HSE06 gives La2PdO2(100) (space group I4/mmm) (3.9 Å film) a calculated smallest direct gap of 1.670 eV.

LDA gives TiRhAs(110) (space group F-43m) (10.3 Å film) (remark: doubtful: it includes the strain energy of another functional's geometry) a surface energy of 2.1 J m-2.

TM gives the point defect H_i (q = 0) in MnGaAl (space group P4_2/mmc) (24-atom cell) a density of states within about 0.4 eV of the Fermi energy of 0.468 states/eV per atom, an electron spin polarization in an energy window around EF of -6.54 %, a net magnetic moment of the simulation cell (spin only) of 12.24 μB and a largest atomic spin magnetic moment of 2.063 μB.

TM gives TiPd7 (space group Fm-3m) a density of states within about 0.4 eV of the Fermi energy of 1.038 states/eV per atom.